With r2SCAN molecular dynamics, we obtain for one impact of a neutral 50 eV Ar atom on Si(100)-(2×1):Br with one Br per dimer Si atom (incident at 75° from the normal, on a line that passes 1.18 Å from Br 2.1 Å above the top and 0.66 Å from Br 2.1 Å above the top, slab at 0 K, depths below the host's highest atom, negative above it) (remark: one trajectory, not a mean) a potential energy change at 25.9 fs of 0.03 eV, a potential energy change at 30.1 fs of 0.09 eV, a potential energy change at 63.8 fs of 1.35 eV, a potential energy change at 79.4 fs of 8.22 eV, a potential energy change at 94.7 fs of 1.13 eV and a potential energy change at 129.8 fs of 2.29 eV.